Simulation summary

crystal & symmetry & system & theory & theoretical energy gap [eV] \\
\hline
BeTe$_{2}$Zn & No. 115 & (001) biaxial strain, ε$_{∥}$ = +1.5%, ε$_{⊥}$ = 0 & HSE06@PBE & 2.5 \\
C$_{2}$Ge$_{6}$Si$_{7}$Sn & No. 160 & -1.6% biaxial strain parallel to (0001) & GGA-PBEsol & 0.0 \\
NbO$_{8}$SbSc$_{2}$ & No. 65 & keeping the Sc$_{2}$BiSbO$_{8}$ lattice & HSE & 2.9 \\
WY$_{2}$ & No. 139 & - & HSE03 & 0.0 \\
BH$_{5}$Zn & No. 15 & - & r²SCAN & 2.9 \\
Cs$_{2}$IN$_{3}$ & No. 127 & - & HSE & 5.3 \\
Pb$_{2}$S$_{3}$SeSn$_{2}$ & No. 65 & uniaxially strained by +1% along [001] & HISS & 0.0 \\
La6C2InSb & Fm-3m & - & r²SCAN & 0.0 \\